{"compound": "AuKRbSb", "space_group": "Ama2", "method": "r2SCAN+rVV10 shifted to the HSE06 gap", "static refractive index n(0)": 2.71, "clamped-ion dielectric permittivity ε(∞)": 7.32, "refractive index at a wavelength of 589 nm": 3.50, "optical anisotropy Δn in the long-wavelength limit": 0.582, "birefringence (λ = 589 nm)": 1.168, "E_onset (direct absorption, α = 1/μm) [eV]": 1.94}
{"compound": "V3Cu5TlO13", "space_group": "P-1", "method": "r2SCAN shifted to the HSE06 gap", "static refractive index n(0)": 2.25, "clamped-ion dielectric permittivity ε(∞)": 5.04, "refractive index at a wavelength of 589 nm": 2.36, "optical anisotropy Δn in the long-wavelength limit": 0.138, "birefringence (λ = 589 nm)": 0.147, "Abbe coefficient": 13}
{"compound": "AlIn3Na4S8", "space_group": "R-3m", "method": "r2SCAN shifted to the HSE06 gap", "static refractive index n(0)": 2.31, "clamped-ion dielectric permittivity ε(∞)": 5.35, "refractive index at a wavelength of 589 nm": 2.42, "optical anisotropy Δn in the long-wavelength limit": 0.111, "birefringence (λ = 589 nm)": 0.137, "Abbe coefficient": 17}
{"compound": "cubic PbZrO3", "space_group": "Pm-3m", "method": "r2SCAN shifted to the HSE06 gap+SOC", "static refractive index n(0)": 2.46, "clamped-ion dielectric permittivity ε(∞)": 6.07, "refractive index at a wavelength of 589 nm": 2.60, "Abbe coefficient": 13, "E_onset (direct absorption, α = 1/μm) [eV]": 3.09, "calculated absorption onset relative to the band gap [eV]": 0.00, "measured": "PbZrO3 (Pbam): refractive index = 2.2 (at 589 nm, greatest principal value), electronic permittivity = 4.8"}
{"compound": "potassium tetrafluorocuprate(II) (K2CuF4)", "space_group": "Cmce", "method": "r2SCAN shifted to the HSE06 gap", "static refractive index n(0)": 1.49, "clamped-ion dielectric permittivity ε(∞)": 2.22, "refractive index at a wavelength of 589 nm": 1.51, "optical anisotropy Δn in the long-wavelength limit": 0.082, "birefringence (λ = 589 nm)": 0.106, "Abbe coefficient": 27}
{"compound": "GaInPbF6", "space_group": "P312", "method": "r2SCAN shifted to the HSE06 gap+SOC", "static refractive index n(0)": 1.71, "clamped-ion dielectric permittivity ε(∞)": 2.92, "refractive index at a wavelength of 589 nm": 1.76, "optical anisotropy Δn in the long-wavelength limit": 0.034, "birefringence (λ = 589 nm)": 0.034, "Abbe coefficient": 19}
{"compound": "IrRbCsF6", "space_group": "P312", "method": "r2SCAN shifted to the HSE06 gap", "static refractive index n(0)": 1.46, "clamped-ion dielectric permittivity ε(∞)": 2.14, "refractive index at a wavelength of 589 nm": 1.48, "optical anisotropy Δn in the long-wavelength limit": 0.014, "birefringence (λ = 589 nm)": 0.019, "E_onset (direct absorption, α = 1/μm) [eV]": 5.27}
{"compound": "ZnCsPS4", "space_group": "P21/m", "method": "r2SCAN+rVV10 shifted to the HSE06 gap", "static refractive index n(0)": 2.05, "clamped-ion dielectric permittivity ε(∞)": 4.19, "refractive index at a wavelength of 589 nm": 2.11, "optical anisotropy Δn in the long-wavelength limit": 0.151, "birefringence (λ = 589 nm)": 0.166, "Abbe coefficient": 24}
{"compound": "PtPdCl6", "space_group": "C2/m", "method": "r2SCAN+rVV10 shifted to the HSE06 gap", "static refractive index n(0)": 2.58, "clamped-ion dielectric permittivity ε(∞)": 6.65, "refractive index at a wavelength of 589 nm": 3.11, "optical anisotropy Δn in the long-wavelength limit": 0.404, "birefringence (λ = 589 nm)": 0.878, "E_onset (direct absorption, α = 1/μm) [eV]": 2.14}
{"compound": "ZrIn2BaCl8", "space_group": "P2/m", "method": "r2SCAN+rVV10 shifted to the HSE06 gap", "static refractive index n(0)": 1.98, "clamped-ion dielectric permittivity ε(∞)": 3.92, "refractive index at a wavelength of 589 nm": 2.11, "optical anisotropy Δn in the long-wavelength limit": 0.200, "birefringence (λ = 589 nm)": 0.329, "Abbe coefficient": 7.3}
{"compound": "tungsten(VI) oxide (WO3)", "space_group": "R-3c", "method": "r2SCAN shifted to the HSE06 gap", "static refractive index n(0)": 2.61, "clamped-ion dielectric permittivity ε(∞)": 6.82, "refractive index at a wavelength of 589 nm": 2.91, "optical anisotropy Δn in the long-wavelength limit": 0.034, "birefringence (λ = 589 nm)": 0.043, "E_onset (direct absorption, α = 1/μm) [eV]": 2.53, "measured": "WO3 (P21/c): refractive index = 2.5 (single crystal, 298 K, mean of principal indices, modified Chaulnes method), electronic permittivity = 5 (300 K), size of the birefringence = 0.42 (single crystal, 298 K, maximum birefringence, modified Chaulnes method)"}
{"compound": "NiLiN", "space_group": "Pmc21", "method": "r2SCAN shifted to the HSE06 gap", "static refractive index n(0)": 3.40, "clamped-ion dielectric permittivity ε(∞)": 11.5, "refractive index at a wavelength of 589 nm": 4.44, "optical anisotropy Δn in the long-wavelength limit": 2.410, "birefringence (λ = 589 nm)": 3.546, "E_onset (direct absorption, α = 1/μm) [eV]": 2.46}
{"compound": "UPb3Na2Se6", "space_group": "C2/m", "method": "r2SCAN+rVV10 shifted to the HSE06 gap", "static refractive index n(0)": 2.74, "clamped-ion dielectric permittivity ε(∞)": 7.52, "refractive index at a wavelength of 589 nm": 3.05, "optical anisotropy Δn in the long-wavelength limit": 0.133, "birefringence (λ = 589 nm)": 0.289, "E_onset (direct absorption, α = 1/μm) [eV]": 2.14}
{"compound": "TlCsGeO4", "space_group": "P21/m", "method": "r2SCAN shifted to the HSE06 gap", "static refractive index n(0)": 1.88, "clamped-ion dielectric permittivity ε(∞)": 3.53, "refractive index at a wavelength of 589 nm": 1.95, "optical anisotropy Δn in the long-wavelength limit": 0.114, "birefringence (λ = 589 nm)": 0.129, "Abbe coefficient": 14}
{"compound": "zircon terbium vanadate", "method": "r2SCAN shifted to the HSE06 gap", "static refractive index n(0)": 2.03, "clamped-ion dielectric permittivity ε(∞)": 4.12, "refractive index at a wavelength of 589 nm": 2.08, "optical anisotropy Δn in the long-wavelength limit": 0.169, "birefringence (λ = 589 nm)": 0.184, "Abbe coefficient": 29}
{"compound": "Rb3Cu3As2", "space_group": "R-3m", "method": "r2SCAN+rVV10 shifted to the HSE06 gap", "static refractive index n(0)": 2.58, "clamped-ion dielectric permittivity ε(∞)": 6.68, "refractive index at a wavelength of 589 nm": 3.14, "optical anisotropy Δn in the long-wavelength limit": 0.139, "birefringence (λ = 589 nm)": 0.460, "E_onset (direct absorption, α = 1/μm) [eV]": 2.21}
{"compound": "Na7O2Br3", "space_group": "I4/mmm", "method": "r2SCAN shifted to the HSE06 gap", "static refractive index n(0)": 1.67, "clamped-ion dielectric permittivity ε(∞)": 2.78, "refractive index at a wavelength of 589 nm": 1.71, "optical anisotropy Δn in the long-wavelength limit": 0.001, "birefringence (λ = 589 nm)": 0.000, "Abbe coefficient": 23}
{"compound": "Cs3Al2P3", "space_group": "P21/m", "method": "r2SCAN+rVV10 shifted to the HSE06 gap", "static refractive index n(0)": 2.50, "clamped-ion dielectric permittivity ε(∞)": 6.25, "refractive index at a wavelength of 589 nm": 2.77, "optical anisotropy Δn in the long-wavelength limit": 0.106, "birefringence (λ = 589 nm)": 0.173, "E_onset (direct absorption, α = 1/μm) [eV]": 2.26}
{"compound": "TmRbS2", "space_group": "R-3m", "method": "r2SCAN+rVV10 shifted to the HSE06 gap", "static refractive index n(0)": 2.14, "clamped-ion dielectric permittivity ε(∞)": 4.58, "refractive index at a wavelength of 589 nm": 2.23, "optical anisotropy Δn in the long-wavelength limit": 0.075, "birefringence (λ = 589 nm)": 0.094, "Abbe coefficient": 17}
{"compound": "HoNaRb2Cl6", "space_group": "I4/m", "method": "r2SCAN+rVV10 shifted to the HSE06 gap", "static refractive index n(0)": 1.65, "clamped-ion dielectric permittivity ε(∞)": 2.73, "refractive index at a wavelength of 589 nm": 1.67, "optical anisotropy Δn in the long-wavelength limit": 0.005, "birefringence (λ = 589 nm)": 0.005, "Abbe coefficient": 45}
{"compound": "CsCoS2O8", "space_group": "P-1", "method": "r2SCAN+U shifted to the HSE06 gap", "static refractive index n(0)": 1.77, "clamped-ion dielectric permittivity ε(∞)": 3.13, "refractive index at a wavelength of 589 nm": 1.89, "optical anisotropy Δn in the long-wavelength limit": 0.193, "birefringence (λ = 589 nm)": 0.314, "E_onset (direct absorption, α = 1/μm) [eV]": 2.75}
{"compound": "NpRbSeS", "space_group": "R3m", "method": "r2SCAN+rVV10 shifted to the HSE06 gap", "static refractive index n(0)": 2.41, "clamped-ion dielectric permittivity ε(∞)": 5.80, "refractive index at a wavelength of 589 nm": 2.76, "optical anisotropy Δn in the long-wavelength limit": 0.374, "birefringence (λ = 589 nm)": 0.785, "E_onset (direct absorption, α = 1/μm) [eV]": 1.66}
{"compound": "RhSrRa2O6", "space_group": "Fm-3m", "method": "r2SCAN shifted to the HSE06 gap", "static refractive index n(0)": 2.60, "clamped-ion dielectric permittivity ε(∞)": 6.76, "refractive index at a wavelength of 589 nm": 2.82, "E_onset (direct absorption, α = 1/μm) [eV]": 1.70, "calculated absorption onset relative to the band gap [eV]": 0.39, "E_onset (direct absorption, α = 10/μm) [eV]": 1.82}
{"compound": "SnAg2SrSe3S", "space_group": "P1", "method": "r2SCAN+rVV10 shifted to the HSE06 gap", "static refractive index n(0)": 2.67, "clamped-ion dielectric permittivity ε(∞)": 7.13, "refractive index at a wavelength of 589 nm": 3.03, "optical anisotropy Δn in the long-wavelength limit": 0.260, "birefringence (λ = 589 nm)": 0.422, "E_onset (direct absorption, α = 1/μm) [eV]": 1.92}
{"compound": "ThLiF5", "space_group": "I41/a", "method": "r2SCAN shifted to the HSE06 gap", "static refractive index n(0)": 1.51, "clamped-ion dielectric permittivity ε(∞)": 2.28, "refractive index at a wavelength of 589 nm": 1.52, "optical anisotropy Δn in the long-wavelength limit": 0.006, "birefringence (λ = 589 nm)": 0.006, "Abbe coefficient": 95}
{"compound": "NH4BC4N4", "space_group": "I41/a", "method": "r2SCAN+rVV10 shifted to the HSE06 gap", "static refractive index n(0)": 1.58, "clamped-ion dielectric permittivity ε(∞)": 2.50, "refractive index at a wavelength of 589 nm": 1.60, "optical anisotropy Δn in the long-wavelength limit": 0.010, "birefringence (λ = 589 nm)": 0.010, "Abbe coefficient": 49}
{"compound": "GdCa2SbO6", "space_group": "Pc", "method": "r2SCAN shifted to the HSE06 gap", "static refractive index n(0)": 1.89, "clamped-ion dielectric permittivity ε(∞)": 3.57, "refractive index at a wavelength of 589 nm": 1.92, "optical anisotropy Δn in the long-wavelength limit": 0.031, "birefringence (λ = 589 nm)": 0.032, "Abbe coefficient": 47}
{"compound": "ReSnO4Cl", "space_group": "Pmn21", "method": "r2SCAN+rVV10 shifted to the HSE06 gap", "static refractive index n(0)": 2.20, "clamped-ion dielectric permittivity ε(∞)": 4.82, "refractive index at a wavelength of 589 nm": 2.30, "optical anisotropy Δn in the long-wavelength limit": 0.085, "birefringence (λ = 589 nm)": 0.126, "Abbe coefficient": 15}
{"compound": "RhKF6", "space_group": "R-3m", "method": "r2SCAN shifted to the HSE06 gap", "static refractive index n(0)": 1.78, "clamped-ion dielectric permittivity ε(∞)": 3.18, "refractive index at a wavelength of 589 nm": 2.66, "optical anisotropy Δn in the long-wavelength limit": 0.096, "birefringence (λ = 589 nm)": 2.022, "E_onset (direct absorption, α = 1/μm) [eV]": 2.09}
{"compound": "GaTl2KI4", "space_group": "P2/m", "method": "r2SCAN+rVV10 shifted to the HSE06 gap", "static refractive index n(0)": 2.28, "clamped-ion dielectric permittivity ε(∞)": 5.21, "refractive index at a wavelength of 589 nm": 2.46, "optical anisotropy Δn in the long-wavelength limit": 0.020, "birefringence (λ = 589 nm)": 0.023, "E_onset (direct absorption, α = 1/μm) [eV]": 2.74}
{"compound": "GaSe2", "space_group": "P-1", "method": "r2SCAN+rVV10 shifted to the HSE06 gap", "static refractive index n(0)": 2.53, "clamped-ion dielectric permittivity ε(∞)": 6.43, "refractive index at a wavelength of 589 nm": 2.73, "optical anisotropy Δn in the long-wavelength limit": 0.246, "birefringence (λ = 589 nm)": 0.288, "E_onset (direct absorption, α = 1/μm) [eV]": 1.76}
{"compound": "InYFr2I6", "space_group": "Fm-3m", "method": "r2SCAN+rVV10 shifted to the HSE06 gap", "static refractive index n(0)": 2.04, "clamped-ion dielectric permittivity ε(∞)": 4.14, "refractive index at a wavelength of 589 nm": 2.15, "Abbe coefficient": 11, "E_onset (direct absorption, α = 1/μm) [eV]": 3.14, "calculated absorption onset relative to the band gap [eV]": 0.19}